First-principles data

Within r2SCAN+rVV10, Tl2AgNp2Se6 (P-1) is found to have an electric field gradient V_zz at Tl of -7.40 ×10²¹ V/m², an asymmetry parameter of the electric field gradient at Tl of 0.53, an electric field gradient V_zz at Ag of -1.55 ×10²¹ V/m² and an asymmetry parameter of the electric field gradient at Ag of 0.93.

SrAl2Te2Se2 (Cccm) was studied in r2SCAN+rVV10, where its electric field gradient V_zz at Sr equals -3.48 ×10²¹ V/m², its asymmetry parameter of the electric field gradient at Sr equals 0.19, its magnitude of e²qQ/h at the Sr site equals 25.7 MHz, its highest nuclear quadrupole resonance frequency of strontium equals 4.27 MHz, its electric field gradient V_zz at Al equals 0.78 ×10²¹ V/m² and its asymmetry parameter of the electric field gradient at Al equals 0.64.

Fe5B2As (I4/mcm) was studied in r²SCAN, where its electric field gradient V_zz at B equals -0.16 ×10²¹ V/m², its asymmetry parameter of the electric field gradient at B equals 0.40, its magnitude of e²qQ/h at the B site equals 0.160 MHz, its highest nuclear quadrupole resonance frequency of boron equals 0.082 MHz, its electric field gradient V_zz at As equals 7.92 ×10²¹ V/m² and its asymmetry parameter of the electric field gradient at As equals 0.00.

Within r²SCAN, Pt5Zn4In (P4/mmm) is found to have an electric field gradient V_zz at In of -6.94 ×10²¹ V/m², an asymmetry parameter of the electric field gradient at In of 0.00, a magnitude of e²qQ/h at the In site of 130 MHz and a highest nuclear quadrupole resonance frequency of indium of 21.6 MHz.

Within r2SCAN+U, LiMgMoF6 (P-31c) is found to have an electric field gradient V_zz at F of 8.04 ×10²¹ V/m² and an asymmetry parameter of the electric field gradient at F of 0.66.

AgCd3Cl8 (C2/m) was studied in r2SCAN+rVV10, where its electric field gradient V_zz at Ag equals 13.0 ×10²¹ V/m² and its asymmetry parameter of the electric field gradient at Ag equals 0.08.

Within r²SCAN, Ra(IO3)2 (C2/c) is found to have an electric field gradient V_zz at Ra of -18.3 ×10²¹ V/m², an asymmetry parameter of the electric field gradient at Ra of 0.91, an electric field gradient V_zz at I of -54.2 ×10²¹ V/m², an asymmetry parameter of the electric field gradient at I of 0.06, a magnitude of e²qQ/h at the I site of 902 MHz and a highest nuclear quadrupole resonance frequency of iodine of 271 MHz.

Within r²SCAN, Mg5AgGa6 (Immm) is found to have an electric field gradient V_zz at Ag of -1.85 ×10²¹ V/m² and an asymmetry parameter of the electric field gradient at Ag of 0.54.